First-principles data

Task: estimate the GFN1-xTB (tight binding) result for Ge8Si7C in Cm (-0.8% uniaxial strain along [001]).
Answer: cell volume per atom 21.3 Å³/atom